Calculated properties

ωB97X-D3(BJ) run on post-reaction complex of the abstraction RuCl4 + SiCl3 → RuCl3 + SiCl4 in the gas phase, S = 1/2 finished: Ru-Cl distance (additional bond between the two reactants) = 2.63 Å, Ru-Cl Mayer bond order (additional bond between the two reactants) = 0.28, total Hirshfeld charge on the first reactant's atoms = -0.29 e, net spin population on the first reactant's atoms = 1.00